Calculated properties

Compound; Symmetry; Case; Method; Remark; Isotropic part of the ¹¹⁵In hyperfine interaction [MHz]; Axial component of the ¹¹⁵In hyperfine tensor, (A∥ − a_iso)/2 [MHz]
bixbyite In2O3; Ia-3; Cr on In's site, charge +1, spin 1, on the In site with 6 O at a mean 2.19 Å, about C2 symmetry, nucleus: In with 6 O at 2.16 to 2.30 Å, 3.35 Å from the atom with the most spin, mean of 2 alike; r²SCAN on HSE06 geometries; the isotropic part lacks core polarization; 51.5; 1.23